Simulation summary

| formula | case | functional | remark | overall barrier (largest rise from any state to a later one, desorption included) [eV] |
|---|---|---|---|---|
| GaF3(01-12) with one added GaF3 unit | ligand transfer F* + Hhfac → hfac* + HF, which hands hfac to the added Ga atom (originally bonded to 6 F), surface unit cell of 2.01 nm² | RPBE//r2SCAN+rVV10 | r2SCAN+rVV10 missed its lab check on barriers; a bond has opened before the start, over an unknown barrier; a lower path may exist; a more strongly bound state lies off this path; a surface atom is also pulled from its site; the barrier may be largely the molecule's release from another site | 0.74 |